Computed values

Calculations on rutile TiO2 with 2 In for Ti and 1 O vacancy in 8 formula units (lowest arrangement found, stress-free, space group Imm2, the ideal rutile cell's axes a ≤ b) with PBEsol on r2SCAN+rVV10 geometries (remark: not checked against measurements) yield an average titanium Born charge along a of 5.32 e, a ⟨Z*_bb⟩ of Ti of 5.32 e, a mean Born effective charge Z*_cc of Ti of 6.06 e, an average indium Born charge along a of 3.63 e, a ⟨Z*_bb⟩ of In of 3.63 e and a mean Born effective charge Z*_cc of In of 3.90 e.